Calculated properties

amorphous InGaZnO4 (cooled at 270 K/ps), In atom (bonded to 6 O at 2.14 to 2.30 Å), defect-free, quenched sample 7 by LAK on r2SCAN geometries (remark: such values missed their lab check, which had only other elements; a learned potential made the glass) => C_Q (e²qQ/h) of ¹¹⁵In -134 MHz